{"formula": "am-InGaZnO4", "case": "In atom (bonded to 6 O; 2.81 Å from the defect) at an O vacancy holding two H (charge +2; as one H on metal and a hydroxyl; the missing O was bonded to 1 In, 1 Ga and 1 Zn; nearest metals Ga at 1.8 Å, In at 2.4 Å, Zn at 2.5 Å, Zn at 3.0 Å and Ga at 3.6 Å)", "xc": "r2SCAN meta-GGA", "remark": "not checked against measurements; a learned potential made the glass; without the cell's charged background, about 0.2 eV higher per unit of positive charge; with the core hole its sign may differ", "In 1s binding energy shift in the initial-state approximation, relative to the In mean in the pristine film [eV]": -0.05, "defect-induced initial-state shift in the In 1s binding energy of the same atom [eV]": 0.16}